Computed values

When rhombohedral ordered Mg0.5Zn0.5O (R-3m, no. 166) (+0.8% biaxial strain parallel to (0001)) is calculated with MACE-MPA-0 (machine-learned potential), the lowest optical phonon at the zone centre (negative if imaginary) is 150.0 cm⁻¹.

When tetragonal GeSb2Se4 (I-4m2, no. 119) (pressurized to 0.5 GPa) is calculated with DFT-PBEsol, the volume is 25.2 Å³/atom.

When trigonal In5BN6 (P31m, no. 157) is calculated with DFT (r2SCAN), the density is 6.860 g/cm³, the mean distance to the nearest neighbour is 1.914 Å, the lattice constant a is 5.867 Å, the lattice constant c is 5.432 Å and the mean distance from the B site to its 4 nearest neighbours is 1.636 Å.

We ran DFT-PBEsol on trigonal In3AlGa2As6 (P31m, no. 157) and found that its shear modulus (Hill average) is 31.21 GPa, its Young's modulus (Hill average) is 79.92 GPa, its elastic constant C11 is 104.3 GPa, its elastic constant C12 is 42.81 GPa, its elastic constant C13 is 31.23 GPa and its elastic constant C33 is 127.5 GPa.

When trigonal Zn2Cr2Ti2O9 (P-3c1, no. 165) is calculated with PBE+U, the volume is 10.5 Å³/atom.

We ran DFT (LDA) on cubic PbSe (Fm-3m, no. 225) (at the lattice parameters of SnSe) and found that its longitudinal speed of sound in a polycrystal is 3.683 km/s, its transverse speed of sound in a polycrystal is 2.040 km/s and its elastic Debye temperature is 229.5 K. Measurements on unstrained PbSe (Fm-3m) find a longitudinal speed of sound of 3200 m/s, or 3.2 km/s (300 K, ultrasonic pulse-echo) and a Debye temperature of 156 K (0 K). Measurements on unstrained PbSe (NaCl type, Fm-3m) find a transverse speed of sound of 1760 m/s.

When tetragonal ordered Hf0.25Zr0.5Ti0.25O2 (I-42m, no. 121) is calculated with DFT-PBEsol, the volume is 10.8 Å³/atom.

When an isolated sheet of SrSnSe2Te is calculated with WC (remark: doubtful), the work function is 5.26 eV.